RuPdGa2 (P4/mmm) / MS1 / density of states within about 0.2 eV of the Fermi level 0.308 states/eV per atom